With HSE06 ΔSCF on r2SCAN+rVV10 geometries, we obtain for an F atom (bonded to Al) of intact adsorbed AlF3 on hydroxylated α-cristobalite SiO$_{2}$(101) (single silanols, 4.9 OH/nm²) (coverage 0.61 per nm²) (remark: its lab check passed, but had no case like this) a core-level F 1s binding energy (from the vacuum level of the adsorbate-free surface, calibrated to one measured line) of 691.06 eV. Calculations on the etch reaction Cu(s) + H(Me2amd)(g) → Cu(Me2amd)(g) + 0.5 H2(g) (Me2amd = N,N'-dimethylacetamidinate) of Cu(s) [Fm-3m] with RPBE//r2SCAN+rVV10 (remark: only r2SCAN+rVV10 has a lab check's verdict) yield an overall reaction energy per atom removed of 2.63 eV.